Computed values

1. Sn₂Co₄YGe₄ (001) (I4̄2m), slab thickness = 8.3 Å: OFR2 (remark: doubtful: it includes the strain energy of another functional's geometry) E_surf 1.35 J/m^2
2. Au₂Rb₂SeTe (Amm2): PBEsol E_form -0.63 eV atom⁻¹
3. CaBa₂S₃ (100) (Immm), slab thickness = 6.4 Å: N12-SX theoretical VBM–CBM gap 2.10 eV
4. MgRhZn (I4/mmm), (001) surface, 13.6 Å film: r2SCAN workfunction 3.84 eV